Relaxed structures from a DFT study of these cases:
- a Ga vacancy with added 2 H near the interface of Al2SiO5 on GaN(0001)
- a Ga vacancy near the interface of Al2SiO5 on GaN(0001)

They can include metastable forms and reference structures, such as a clean host or a free molecule. Learned potentials proposed many of the starting structures, and made any amorphous part.

A periodic cell (Al30Ga74H6N75O76Si15, net moment 1 μB), relaxed in HSE06:
276
Lattice="11.4785 0 0 -0.4415 11.47 0 0.5053 -0.5656 23.5528" pbc="T T T"
N 3.589 0.929 0.036
N 0.996 10.14 0.047
N 0.472 1.666 0.065
N 2.699 3.965 0.093
N 8.078 5.553 0.082
N 10.285 7.849 0.07
N 7.24 8.606 0.052
N 9.383 10.875 0.081
Ga 8.461 0.728 0.498
Ga 5.386 1.497 0.501
Ga 7.574 3.732 0.547
Ga 3.639 7.537 0.538
Ga 4.511 4.516 0.583
Ga 1.422 5.297 0.634
Ga 9.878 6.008 0.616
Ga 6.698 6.826 0.628
Ga 5.851 9.838 0.56
Ga 2.819 10.562 0.595
Ga 2.246 2.196 0.697
Ga 10.688 3.004 0.65
Ga 0.588 8.335 0.659
Ga 8.94 9.086 0.723
Ga -0.329 11.384 0.723
N 8.474 0.691 2.481
N 5.4 1.451 2.48
N 7.602 3.739 2.512
N 4.514 4.5 2.549
N 3.619 7.565 2.534
N 5.852 9.889 2.523
N 2.297 2.197 2.619
N 10.693 2.981 2.595
N 1.432 5.295 2.58
N 9.835 6.042 2.57
N 6.729 6.813 2.584
N 0.565 8.338 2.59
N 8.954 9.105 2.638
N 2.76 10.625 2.556
N -0.341 11.383 2.639
Ga 6.717 0.194 3.171
Ga 3.649 0.931 3.202
Ga 8.913 2.47 3.175
Ga 5.835 3.235 3.17
Ga 2.759 4.002 3.204
Ga 11.15 4.767 3.215
Ga 8.056 5.521 3.169
Ga 4.949 6.286 3.164
Ga 1.884 7.062 3.224
Ga 10.278 7.819 3.231
Ga 7.161 8.603 3.191
Ga 4.085 9.348 3.165
Ga 1.009 10.119 3.238
Ga 9.355 10.903 3.225
Ga 0.535 1.705 3.255
N 6.722 0.19 5.133
N 8.928 2.465 5.131
N 5.837 3.241 5.12
N 8.064 5.52 5.124
N 4.96 6.296 5.124
N 7.165 8.61 5.142
N 4.078 9.362 5.128
N 3.637 0.938 5.16
N 0.545 1.699 5.199
N 2.751 3.998 5.152
N 11.151 4.759 5.16
N 1.868 7.061 5.166
N 10.273 7.831 5.179
N 0.995 10.123 5.188
N 9.371 10.896 5.171
Ga 6.73 6.806 5.7
Ga 3.655 7.564 5.735
Ga 11.581 -0.085 5.828
Ga 8.485 0.693 5.791
Ga 5.396 1.472 5.787
Ga 2.32 2.224 5.819
Ga 10.691 2.977 5.786
Ga 7.596 3.736 5.763
Ga 4.516 4.523 5.834
Ga 1.442 5.269 5.795
Ga 9.827 6.035 5.769
Ga 0.564 8.342 5.824
Ga 8.931 9.106 5.787
Ga 5.832 9.875 5.779
Ga 2.764 10.626 5.816
N 8.498 0.684 7.742
N 5.39 1.466 7.734
N 10.692 2.972 7.738
N 7.601 3.728 7.718
N 4.501 4.519 7.729
N 1.432 5.268 7.745
N 9.839 6.033 7.715
N 6.798 6.82 7.651
N 3.482 7.727 7.657
N 8.924 9.093 7.744
N 5.828 9.874 7.74
N 11.566 -0.098 7.794
N 2.296 2.209 7.787
N 0.561 8.358 7.782
N 2.748 10.626 7.786
H 5.877 6.454 7.902
Ga 6.716 0.21 8.344
Ga 8.075 5.505 8.299
Ga 3.642 0.946 8.402
Ga 0.525 1.698 8.389
Ga 8.93 2.471 8.37
Ga 5.788 3.299 8.355
Ga 2.804 4.032 8.384
Ga 11.157 4.748 8.354
Ga 1.853 7.027 8.408
Ga 10.265 7.821 8.355
Ga 7.15 8.599 8.359
Ga 9.35 10.868 8.418
Ga 4.088 9.374 8.453
Ga 0.99 10.139 8.467
H 4.771 6.133 9.502
N 8.063 5.541 10.225
N 6.707 0.218 10.272
N 8.943 2.488 10.334
N 5.808 3.26 10.32
N 11.162 4.751 10.308
N 1.885 7.048 10.333
N 10.294 7.807 10.292
N 7.128 8.559 10.294
N 3.634 0.914 10.379
N 0.494 1.687 10.357
N 2.732 3.999 10.373
N 4.065 9.295 10.393
N 9.302 10.852 10.401
N 4.906 6.242 10.51
N 0.971 10.168 10.482
Ga 9.825 6.033 10.846
Ga 5.4 1.462 10.934
Ga 2.277 2.199 10.882
Ga 7.588 3.785 10.851
Ga 6.725 6.771 10.886
Ga 0.563 8.323 10.939
Ga 5.841 9.882 10.906
Ga 11.478 -0.065 11.043
Ga 8.435 0.713 10.959
Ga 10.695 3.001 10.974
Ga 1.426 5.288 10.967
Ga 8.901 9.014 10.993
Ga 4.479 4.449 11.088
Ga 2.803 10.6 11.113
Ga 3.594 7.546 11.161
H 9 8.646 12.478
O 5.998 10.328 12.618
O 2.227 2.077 12.747
O 7.564 3.827 12.702
O 9.787 5.665 12.691
O 6.848 6.407 12.674
O 0.918 8.185 12.743
O 8.335 1.082 12.83
O 5.445 1.817 12.8
O 11.076 0.374 12.899
O 11.101 3.155 12.881
O 4.138 4.142 12.948
O 1.179 5.446 12.872
O 3.537 7.102 12.932
O 3.282 10.436 12.88
Al 7.102 2.26 13.416
Al 0.609 1.773 13.514
Al 11.129 4.827 13.489
Al 8.192 5.424 13.501
Al 3.854 2.224 13.613
Al 2.149 6.621 13.825
Al 9.496 0.185 13.881
O 8.139 10.09 14.005
Si 6.455 10.069 14.101
Si 0.54 8.804 14.179
Al 6.357 7.033 14.281
Si 2.861 10.782 14.379
Si 4.279 4.741 14.475
O 10.486 8.873 14.486
O 1.332 10.178 14.452
O 3.443 0.879 14.647
O 8.129 7.026 14.616
O 5.956 8.638 14.628
O 5.56 5.589 14.836
Al 8.827 8.628 14.847
O 8.767 4.475 14.87
O 7.104 2.398 15.088
O 2.954 5.491 15.125
O 1.143 7.522 15.074
O 6.48 -0.296 15.168
O 0.777 1.716 15.188
O 4.094 3.23 15.156
O 11.194 5.241 15.266
O 9.713 0.755 15.459
O 3.554 10.273 15.838
Si 9.768 4.753 16.028
Al 0.095 6.751 16.44
O 8.606 9.233 16.414
Al 1.079 0.834 16.576
Si 6.676 2.431 16.585
Al 5.614 -0.383 16.651
Al 3.644 2.393 16.767
O 5.316 1.508 16.851
O 10.104 3.367 16.852
O 0.777 10.588 16.884
Al 9.493 1.351 17.009
O 1.768 3.504 16.979
Al 2.773 5.033 16.989
O 9.7 6.108 16.956
O 6.592 3.881 17.229
O 2.701 0.979 17.308
O 1.464 6.183 17.425
O 11.166 8.157 17.393
Al 2.66 10.634 17.386
O 7.785 1.613 17.537
Al 11.705 3.238 17.697
O 3.89 6.6 17.708
O 4.002 3.877 17.766
O 6.709 6.769 17.753
Si 8.146 9.697 17.831
O 6.537 10.132 17.772
O 11.306 1.387 17.876
Si 0.399 9.427 17.968
O 9.373 -0.286 18.228
Al 8.433 6.729 18.231
O 2.028 9.052 18.189
O 4.214 10.793 18.209
Si 5.318 6.89 18.537
Al 2.414 7.323 18.456
Al 5.558 4.077 18.609
O 8.45 8.439 18.814
O 11.316 4.1 19.149
Al 5.442 10.054 19.219
O 11.249 10.197 19.203
Al 10.753 0.149 19.251
O 8.837 5.308 19.273
O 4.967 8.298 19.278
Al 7.543 1.729 19.4
O 9.167 2.543 19.46
O 6.2 2.814 19.65
O 5.374 5.578 19.562
Si 9.769 4.087 19.662
O 7.098 0.08 19.979
O 2.071 6.961 20.059
O 10.69 0.902 20.9
O 5.353 10.017 21.079
O 1.742 -0.374 21.311
O 7.668 1.982 21.348
O 1.421 2.57 21.319
O 10.136 3.815 21.288
O 2.326 4.727 21.322
O 9.394 7.304 21.312
O 8.035 9.843 21.35
O 4.611 2.623 21.421
O 6.352 7.491 21.357
O 2.927 9.043 21.374
Al 9.442 2.145 21.534
Si 6.242 2.936 21.521
O 6.693 4.479 21.508
Al 5.664 5.872 21.521
O 0.296 6.029 21.485
Si 2.412 6.356 21.506
O 4.048 6.679 21.514
Al 4.606 8.434 21.54
O 0.236 8.648 21.463
Si 6.755 10.794 21.482
Al 0.468 4.233 21.593
Al 7.93 8.13 21.707
Al 0.834 0.993 21.763
Al 3.052 3.208 21.803
Si 1.521 9.593 21.827
Si 10.879 7.317 21.869
H 4.043 0.368 22.57
H 8.544 5.001 22.617
H 9.895 10.232 22.618
N 7.18 -0.341 23.252
N 9.471 1.933 23.43
N 6.318 2.691 23.42
N 2.316 6.525 23.378
N 11.694 4.171 23.524
N 5.476 5.718 23.538
N 4.63 8.742 23.502

A periodic cell (Al30Ga74H6N75O76Si15, charge -1), relaxed in HSE06:
276
Lattice="11.4785 0 0 -0.4415 11.47 0 0.5053 -0.5656 23.5528" pbc="T T T"
N 3.586 0.93 0.034
N 7.236 8.607 0.05
N 0.993 10.141 0.048
N 0.468 1.667 0.065
N 2.695 3.967 0.092
N 8.075 5.555 0.076
N 10.281 7.85 0.07
N 9.379 10.875 0.081
Ga 8.458 0.73 0.504
Ga 5.384 1.499 0.504
Ga 3.638 7.538 0.549
Ga 7.572 3.736 0.553
Ga 4.509 4.519 0.589
Ga 1.419 5.3 0.64
Ga 9.871 6.01 0.626
Ga 6.694 6.826 0.633
Ga 5.848 9.837 0.569
Ga 2.816 10.564 0.603
Ga 2.244 2.197 0.701
Ga 10.685 3.006 0.657
Ga 0.584 8.336 0.665
Ga 8.934 9.086 0.731
Ga -0.334 11.385 0.727
N 8.471 0.694 2.48
N 5.397 1.452 2.477
N 7.598 3.743 2.51
N 4.512 4.503 2.546
N 3.617 7.567 2.534
N 5.848 9.889 2.523
N 2.293 2.198 2.617
N 10.69 2.984 2.595
N 1.426 5.299 2.581
N 9.826 6.044 2.572
N 6.724 6.814 2.576
N 0.56 8.339 2.591
N 8.948 9.105 2.639
N 2.756 10.627 2.557
N -0.345 11.384 2.639
Ga 6.715 0.194 3.178
Ga 3.647 0.934 3.208
Ga 8.908 2.475 3.183
Ga 5.833 3.238 3.177
Ga 2.756 4.005 3.209
Ga 11.142 4.772 3.225
Ga 8.043 5.53 3.193
Ga 4.952 6.288 3.187
Ga 1.881 7.065 3.233
Ga 10.271 7.82 3.244
Ga 7.154 8.596 3.213
Ga 4.083 9.35 3.176
Ga 1.005 10.12 3.245
Ga 9.349 10.902 3.234
Ga 0.531 1.707 3.261
N 6.721 0.193 5.132
N 8.926 2.468 5.132
N 5.836 3.241 5.118
N 2.743 3.998 5.147
N 8.048 5.525 5.13
N 4.949 6.299 5.124
N 7.156 8.608 5.145
N 4.075 9.367 5.13
N 3.635 0.941 5.16
N 0.542 1.7 5.199
N 11.143 4.764 5.163
N 1.863 7.067 5.169
N 10.266 7.833 5.183
N 0.992 10.125 5.188
N 9.367 10.896 5.172
Ga 3.648 7.574 5.747
Ga 11.576 -0.084 5.833
Ga 8.484 0.696 5.797
Ga 5.398 1.476 5.793
Ga 2.318 2.227 5.824
Ga 10.688 2.982 5.791
Ga 7.593 3.748 5.774
Ga 4.514 4.53 5.842
Ga 1.437 5.271 5.799
Ga 9.806 6.037 5.791
Ga 6.705 6.807 5.826
Ga 0.555 8.343 5.83
Ga 8.916 9.101 5.806
Ga 5.837 9.872 5.791
Ga 2.762 10.629 5.822
N 8.505 0.694 7.745
N 5.398 1.456 7.736
N 10.698 2.973 7.74
N 7.604 3.736 7.723
N 4.477 4.463 7.719
N 1.439 5.267 7.745
N 9.85 6.028 7.727
N 6.79 6.843 7.694
N 3.6 7.621 7.691
N 5.84 9.876 7.744
N 11.576 -0.096 7.795
N 2.291 2.191 7.787
N 0.579 8.353 7.783
N 8.954 9.119 7.753
N 2.758 10.614 7.786
H 4.326 6.935 7.915
Ga 6.724 0.199 8.342
Ga 5.793 3.303 8.345
Ga 8.011 5.566 8.286
Ga 10.27 7.82 8.348
Ga 7.16 8.547 8.345
Ga 3.65 0.935 8.395
Ga 0.526 1.695 8.389
Ga 8.928 2.487 8.366
Ga 2.797 4.012 8.377
Ga 11.158 4.756 8.35
Ga 1.888 7.037 8.385
Ga 4.097 9.344 8.423
Ga 9.357 10.875 8.418
Ga 0.998 10.136 8.462
H 4.904 6.123 9.489
N 8.08 5.538 10.232
N 6.718 0.218 10.274
N 8.953 2.49 10.334
N 5.819 3.255 10.316
N 11.175 4.749 10.309
N 1.902 7.049 10.322
N 10.31 7.807 10.292
N 7.154 8.57 10.307
N 3.643 0.912 10.376
N 0.503 1.686 10.361
N 2.739 3.992 10.371
N 4.077 9.291 10.38
N 9.315 10.862 10.402
N 4.936 6.233 10.506
N 0.983 10.166 10.483
Ga 7.598 3.792 10.84
Ga 9.833 6.031 10.832
Ga 5.41 1.462 10.924
Ga 2.288 2.195 10.877
Ga 1.44 5.29 10.949
Ga 6.748 6.777 10.871
Ga 0.579 8.318 10.931
Ga 5.858 9.876 10.894
Ga 11.489 -0.067 11.039
Ga 8.445 0.717 10.95
Ga 10.703 3.003 10.966
Ga 8.919 9.019 10.989
Ga 4.492 4.448 11.067
Ga 3.62 7.536 11.134
Ga 2.82 10.593 11.097
H 9.066 8.684 12.481
O 5.986 10.32 12.618
O 2.235 2.076 12.748
O 7.573 3.827 12.698
O 9.8 5.669 12.691
O 6.863 6.413 12.673
O 0.939 8.183 12.749
O 8.34 1.084 12.829
O 5.451 1.817 12.798
O 11.084 0.374 12.902
O 11.109 3.156 12.883
O 4.147 4.144 12.938
O 1.192 5.452 12.862
O 3.553 7.102 12.915
O 3.282 10.457 12.877
Al 7.107 2.264 13.406
Al 0.615 1.774 13.508
Al 11.144 4.832 13.473
Al 8.201 5.426 13.486
Al 3.863 2.233 13.603
Al 2.152 6.643 13.797
Al 9.501 0.188 13.873
O 8.14 10.094 13.999
Si 6.456 10.069 14.095
Si 0.55 8.811 14.179
Al 6.37 7.036 14.273
Si 2.866 10.797 14.374
Si 4.28 4.754 14.46
O 10.499 8.881 14.496
O 1.338 10.188 14.454
O 8.141 7.033 14.617
O 5.967 8.639 14.637
O 3.453 0.894 14.657
O 5.558 5.601 14.834
Al 8.834 8.635 14.837
O 8.75 4.485 14.873
O 7.107 2.396 15.083
O 4.098 3.243 15.149
O 2.954 5.5 15.111
O 1.153 7.529 15.075
O 6.484 -0.296 15.166
O 0.779 1.712 15.184
O 11.193 5.245 15.257
O 9.715 0.752 15.456
O 3.557 10.279 15.835
Si 9.766 4.757 16.017
Al 0.101 6.753 16.43
O 8.615 9.242 16.407
Al 5.615 -0.382 16.645
Al 1.079 0.829 16.57
Si 6.676 2.431 16.578
Al 3.642 2.391 16.746
O 5.315 1.508 16.844
O 10.103 3.365 16.836
O 0.78 10.584 16.883
Al 9.491 1.359 17.001
O 1.767 3.506 16.959
Al 2.776 5.033 16.968
O 9.705 6.107 16.954
O 6.589 3.879 17.226
O 2.699 0.98 17.306
O 1.467 6.18 17.418
O 11.172 8.152 17.397
Al 2.663 10.634 17.382
O 7.782 1.613 17.533
Al 11.706 3.239 17.677
O 3.892 6.599 17.7
O 6.714 6.765 17.749
O 3.997 3.873 17.757
Si 8.151 9.699 17.824
O 6.541 10.132 17.77
O 11.307 1.388 17.868
Si 0.402 9.425 17.969
O 9.373 -0.284 18.228
Al 8.437 6.726 18.225
O 2.032 9.051 18.188
O 4.217 10.794 18.206
Si 5.321 6.887 18.529
Al 2.415 7.318 18.452
Al 5.55 4.073 18.603
O 8.455 8.438 18.803
O 11.315 4.1 19.128
Al 10.754 0.153 19.246
Al 5.444 10.05 19.214
O 11.25 10.201 19.199
O 8.841 5.307 19.27
O 4.971 8.298 19.263
Al 7.542 1.731 19.397
O 9.169 2.542 19.447
O 6.196 2.813 19.645
O 5.371 5.577 19.555
Si 9.774 4.084 19.651
O 7.095 0.084 19.98
O 2.067 6.958 20.055
O 10.691 0.904 20.896
O 5.349 10.015 21.073
O 1.74 -0.374 21.31
O 7.671 1.991 21.341
O 1.42 2.572 21.321
O 10.143 3.811 21.277
O 2.322 4.73 21.322
O 9.391 7.309 21.309
O 8.031 9.842 21.343
O 4.608 2.63 21.416
O 6.349 7.494 21.353
O 2.923 9.042 21.372
Al 9.443 2.146 21.537
Si 6.241 2.94 21.522
O 6.691 4.483 21.5
Al 5.661 5.875 21.523
O 0.288 6.03 21.482
Si 2.412 6.36 21.505
O 4.046 6.683 21.505
O 0.234 8.648 21.463
Si 6.751 10.793 21.481
Al 0.467 4.237 21.605
Al 4.603 8.437 21.551
Al 7.926 8.131 21.712
Al 0.833 0.994 21.765
Al 3.05 3.212 21.806
Si 1.518 9.593 21.831
Si 10.874 7.319 21.872
H 4.039 0.366 22.569
H 8.542 5.004 22.611
H 9.89 10.231 22.617
N 7.177 -0.339 23.248
N 9.469 1.935 23.429
N 6.315 2.694 23.414
N 2.313 6.528 23.375
N 11.69 4.174 23.526
N 5.472 5.72 23.531
N 4.627 8.744 23.502

A periodic cell (Al30Ga74H6N75O76Si15, net moment 1 μB), relaxed in HSE06:
276
Lattice="11.4785 0 0 -0.4415 11.47 0 0.5053 -0.5656 23.5528" pbc="T T T"
N 3.588 0.932 0.034
N 0.994 10.142 0.046
N 0.471 1.669 0.064
N 2.697 3.968 0.091
N 8.076 5.556 0.081
N 10.283 7.851 0.068
N 7.237 8.609 0.052
N 9.382 10.878 0.08
Ga 8.459 0.73 0.497
Ga 5.385 1.5 0.499
Ga 7.573 3.734 0.545
Ga 3.637 7.54 0.537
Ga 10.687 3.007 0.649
Ga 4.51 4.519 0.582
Ga 1.421 5.3 0.632
Ga 9.876 6.01 0.613
Ga 6.696 6.828 0.627
Ga 5.849 9.841 0.559
Ga 2.817 10.565 0.594
Ga 2.245 2.199 0.696
Ga 0.586 8.338 0.657
Ga 8.939 9.088 0.722
Ga -0.331 11.387 0.721
N 8.472 0.694 2.48
N 5.398 1.454 2.479
N 7.6 3.741 2.51
N 4.513 4.503 2.547
N 3.616 7.569 2.533
N 5.848 9.893 2.522
N 2.295 2.2 2.617
N 10.691 2.984 2.593
N 1.43 5.299 2.579
N 9.832 6.044 2.568
N 6.726 6.815 2.583
N 0.561 8.341 2.588
N 8.951 9.108 2.636
N 2.757 10.629 2.554
N -0.343 11.386 2.637
Ga 6.715 0.198 3.17
Ga 3.647 0.935 3.201
Ga 8.912 2.473 3.174
Ga 5.833 3.238 3.169
Ga 2.757 4.005 3.202
Ga 11.147 4.77 3.213
Ga 8.053 5.523 3.167
Ga 4.944 6.289 3.163
Ga 1.879 7.066 3.222
Ga 10.274 7.821 3.229
Ga 7.158 8.607 3.188
Ga 4.081 9.352 3.165
Ga 1.006 10.123 3.236
Ga 9.353 10.906 3.224
Ga 0.533 1.709 3.253
N 6.721 0.193 5.132
N 8.927 2.467 5.13
N 5.836 3.244 5.119
N 8.057 5.52 5.121
N 4.945 6.302 5.124
N 7.159 8.612 5.138
N 4.073 9.369 5.128
N 3.635 0.943 5.159
N 0.544 1.703 5.197
N 2.75 4.002 5.151
N 11.147 4.763 5.159
N 1.861 7.068 5.165
N 10.266 7.833 5.178
N 0.992 10.127 5.184
N 9.368 10.898 5.169
Ga 6.709 6.803 5.69
Ga 3.637 7.582 5.738
Ga 11.578 -0.081 5.826
Ga 8.483 0.696 5.79
Ga 5.395 1.475 5.786
Ga 2.319 2.228 5.819
Ga 10.69 2.981 5.785
Ga 7.595 3.738 5.762
Ga 4.515 4.526 5.835
Ga 1.439 5.273 5.792
Ga 9.82 6.036 5.769
Ga 0.555 8.347 5.82
Ga 8.925 9.107 5.785
Ga 5.83 9.878 5.778
Ga 2.759 10.633 5.815
N 6.955 6.876 7.61
N 8.498 0.685 7.742
N 5.39 1.466 7.733
N 10.696 2.974 7.737
N 7.604 3.723 7.718
N 4.508 4.521 7.729
N 1.44 5.273 7.741
N 9.847 6.032 7.716
N 3.59 7.621 7.687
N 8.938 9.105 7.744
N 5.825 9.876 7.739
N 11.571 -0.093 7.791
N 2.302 2.209 7.786
N 0.566 8.36 7.776
N 2.753 10.616 7.784
H 4.244 6.875 7.926
Ga 6.714 0.212 8.344
Ga 8.084 5.486 8.315
Ga 3.644 0.936 8.399
Ga 0.531 1.702 8.388
Ga 8.935 2.47 8.37
Ga 5.789 3.3 8.355
Ga 2.81 4.031 8.383
Ga 11.169 4.749 8.353
Ga 1.867 7.046 8.386
Ga 10.273 7.822 8.353
Ga 7.161 8.637 8.378
Ga 4.079 9.345 8.432
Ga 9.358 10.879 8.42
Ga 0.993 10.142 8.464
H 4.855 6.093 9.501
N 8.072 5.536 10.233
N 6.711 0.216 10.272
N 8.949 2.487 10.334
N 5.814 3.256 10.319
N 11.169 4.751 10.306
N 1.893 7.05 10.319
N 10.3 7.806 10.29
N 7.136 8.564 10.305
N 3.639 0.911 10.376
N 0.501 1.688 10.356
N 2.74 3.999 10.372
N 4.067 9.29 10.381
N 9.308 10.856 10.4
N 4.93 6.233 10.511
N 0.975 10.169 10.478
Ga 9.835 6.033 10.848
Ga 5.403 1.46 10.933
Ga 2.284 2.199 10.88
Ga 7.593 3.78 10.856
Ga 6.74 6.772 10.895
Ga 0.572 8.322 10.933
Ga 5.838 9.882 10.907
Ga 11.485 -0.064 11.043
Ga 8.439 0.713 10.96
Ga 10.701 3.001 10.974
Ga 1.435 5.292 10.959
Ga 8.913 9.018 10.996
Ga 4.488 4.445 11.091
Ga 3.605 7.538 11.144
Ga 2.808 10.595 11.106
H 9.023 8.654 12.481
O 5.999 10.324 12.62
O 2.233 2.079 12.746
O 7.57 3.825 12.706
O 9.795 5.665 12.693
O 6.86 6.409 12.682
O 0.927 8.183 12.739
O 8.339 1.081 12.83
O 5.45 1.815 12.8
O 11.082 0.375 12.898
O 11.107 3.155 12.88
O 4.146 4.139 12.949
O 1.185 5.447 12.865
O 3.544 7.093 12.915
O 3.286 10.436 12.875
Al 7.106 2.257 13.416
Al 0.615 1.773 13.513
Al 11.138 4.827 13.488
Al 8.201 5.422 13.504
Al 3.859 2.225 13.612
Al 2.156 6.623 13.814
Al 9.501 0.185 13.881
O 8.144 10.089 14.004
Si 6.46 10.068 14.101
Si 0.547 8.803 14.175
Al 6.368 7.032 14.289
O 1.337 10.178 14.448
Si 2.866 10.782 14.374
Si 4.284 4.742 14.475
O 10.494 8.87 14.485
O 3.449 0.878 14.644
O 8.139 7.025 14.623
O 5.965 8.637 14.633
O 5.564 5.59 14.839
Al 8.835 8.629 14.85
O 8.772 4.473 14.873
O 7.108 2.399 15.088
O 2.959 5.493 15.12
O 1.152 7.521 15.069
O 6.486 -0.295 15.166
O 0.783 1.718 15.186
O 4.097 3.231 15.156
O 11.2 5.243 15.265
O 9.718 0.757 15.459
O 3.56 10.273 15.834
Si 9.774 4.754 16.029
Al 0.102 6.753 16.435
O 8.615 9.24 16.414
Al 5.618 -0.382 16.649
Al 1.085 0.838 16.575
Si 6.681 2.433 16.585
O 5.321 1.51 16.85
Al 3.651 2.395 16.768
O 10.11 3.369 16.855
O 0.782 10.592 16.881
Al 9.498 1.354 17.009
O 1.77 3.507 16.981
Al 2.777 5.035 16.986
O 9.706 6.109 16.957
O 6.597 3.883 17.229
O 2.706 0.982 17.307
O 1.468 6.184 17.423
O 11.171 8.16 17.385
Al 2.665 10.635 17.382
O 7.789 1.615 17.537
Al 11.71 3.24 17.703
O 3.893 6.602 17.706
O 6.713 6.77 17.749
O 4.007 3.879 17.764
Si 8.151 9.7 17.831
O 6.541 10.133 17.77
O 11.311 1.389 17.877
Si 0.403 9.429 17.964
O 9.376 -0.282 18.23
Al 8.437 6.73 18.229
O 2.032 9.054 18.185
O 4.218 10.794 18.206
Si 5.322 6.892 18.534
Al 2.417 7.325 18.454
Al 5.562 4.08 18.607
O 8.454 8.44 18.812
O 11.318 4.101 19.155
Al 5.445 10.056 19.217
O 11.252 10.197 19.199
Al 10.758 0.15 19.251
O 8.839 5.31 19.272
O 4.971 8.301 19.274
Al 7.544 1.73 19.399
O 9.168 2.545 19.461
O 6.202 2.816 19.649
O 5.378 5.582 19.56
Si 9.77 4.089 19.663
O 7.097 0.082 19.976
O 2.069 6.963 20.058
O 10.691 0.903 20.899
O 5.351 10.02 21.077
O 1.742 -0.372 21.309
O 7.667 1.982 21.348
O 1.422 2.572 21.318
O 10.133 3.817 21.29
O 2.324 4.731 21.321
O 9.392 7.308 21.31
O 8.034 9.847 21.349
O 4.611 2.628 21.419
O 6.351 7.495 21.357
O 2.926 9.043 21.373
Al 9.441 2.146 21.533
Si 6.242 2.939 21.519
O 6.694 4.482 21.507
Al 5.665 5.875 21.518
O 0.29 6.03 21.481
Si 2.414 6.359 21.504
O 4.049 6.682 21.511
Al 4.606 8.438 21.541
O 0.235 8.65 21.462
Si 6.754 10.797 21.48
Al 0.466 4.236 21.589
Al 7.928 8.134 21.707
Al 0.835 0.995 21.762
Al 3.051 3.212 21.801
Si 1.52 9.594 21.825
Si 10.876 7.319 21.866
H 4.041 0.37 22.569
H 8.54 5.004 22.615
H 9.892 10.235 22.616
N 7.178 -0.339 23.252
N 9.47 1.935 23.429
N 6.316 2.694 23.418
N 2.314 6.528 23.375
N 11.693 4.174 23.522
N 5.474 5.721 23.536
N 4.629 8.745 23.501
